DFT results

At the the study of a defect in HSE06 (with r2SCAN+rVV10's lattice and size correction) level, H_i in In3GaSb4 [No. 215] shows a HSE06 formation energy of H_i⁺ at the VBM (H2 gas reference) of 1.42 eV. At the the study of a defect in HSE06 (with r2SCAN+rVV10's lattice and size correction) level, H_i in CdIn4As4Se [No. 160] shows a HSE06 formation energy of H_i⁺ at the VBM (H2 gas reference) of 0.88 eV.